Simulation summary

crystal	space group	case	theory	remark	result
YSc4N5	I4/mmm	neutral N vacancy (next to 5 Sc and 1 Y), 50-atom cell	DFT-r2SCAN	-	avg. 1NN radial relaxation around the defect (+ outward, − inward) 0.093 Å; maximum displacement of a host atom from its unrelaxed position 0.109 Å
BiAs2Sb3Se4Te5	-	2D slab	r2SCAN+rVV10	doubtful	electron affinity χ 4.20 eV
monoclinic TaVMo8Ge3Si3	C2, no. 5	-	DFT-PBE	-	formation enthalpy -0.30 eV per atom
monoclinic TaVSb2O10	Cm, no. 8	-	PET-MAD-S 1.6 (machine-learned potential)	-	cell volume per atom 13.2 Å^3/atom